Q: What does RPBE//rev-vdW-DF2 give for the reaction Rh(MeCp)(chd)* → Rh(cyclo[C(CH2)CHCHCHCH])(chd)* + H* on Rh(111) precovered with 5.7 NH per nm² (1.57 nm² cell, chd: 1,3-cyclohexadiene) (remark: the barrier may be far too high, as the path may not begin at the reactant's lowest pose; it binds differently on the clean surface)?
A: The change in transition-state energy from the clean surface, with both energies relative to the gas is 1.29 eV.